formula & space group & method & remark & ΔH$_{mix}$ relative to HgLi$_3$ (Fm$\bar{3}$m) and AgLi$_3$ (Fm$\bar{3}$m) [meV per atom] \\
\hline
Ag3HgLi12 & Pm-3m & PBE & doubtful & 4.935 \\
AgHgLi$_6$ & P4/mmm, No. 123 & PBE & doubtful & 6.298 \\